Simulation summary

formula, case, method, remark, harmonic wavenumber [cm-1]
α-quartz SiO2(0001) with 9.7 geminal SiOH/nm², "gain peak (mostly the antisymmetric C-H stretch of CH3 bonded to Si) in the infrared difference spectrum (after less before, reacting groups only, field normal to the surface, 20 cm-1 line width) of the step O-H* + SiMe3(NMe2) → O-SiMe3* + HNMe2, cell area 1.4 nm²", r2SCAN+rVV10, such values missed their lab check in r2SCAN+rVV10; the product may have lower forms, 3097